Computed values

hexagonal Sb2Te (space group P-3m1) was studied in rVV10, where its D(E) averaged from about 0.4 eV below to about 0.4 eV above EF equals 0.168 states/eV per atom.
Within r2SCAN, a palladium-for-zinc substitution (PdZn) (6-fold site) in Zn5Sr (space group P6/mmm) (site fraction 1/30) is found to have a D(E) averaged from about 0.4 eV below to about 0.4 eV above EF of 0.382 states/eV per atom.
AlB2-type zirconium diboride (space group P6/mmm) was studied in LDA, where its D(E) averaged from about 0.4 eV below to about 0.4 eV above EF equals 0.101 states/eV per atom.
Within LDA, Ti4FeRh (space group P4/mmm) is found to have a D(E) averaged from about 0.4 eV below to about 0.4 eV above EF of 1.013 states/eV per atom.
Within r²SCAN+rVV10+SOC, a scandium-for-strontium substitution (ScSr) (13-fold site) in ordered Ba2.5Sr2.5Mg (space group C2/m) (site fraction 1/15) is found to have a D(E) averaged from about 0.4 eV below to about 0.4 eV above EF of 1.355 states/eV per atom.
Within TM, a neutral Ge vacancy in BaZn2GeSi (space group I4mm) (25-atom cell) is found to have a D(E) averaged from about 0.4 eV below to about 0.4 eV above EF of 0.261 states/eV per atom.
Within PBEsol, a bismuth-for-titanium substitution (BiTi) in AlTi3C (space group R-3m) (site fraction 1/21) is found to have a D(E) averaged from about 0.4 eV below to about 0.4 eV above EF of 0.771 states/eV per atom.
Within SG4, Ba2MgAl7 (space group P-4m2) is found to have a D(E) averaged from about 0.4 eV below to about 0.4 eV above EF of 0.305 states/eV per atom.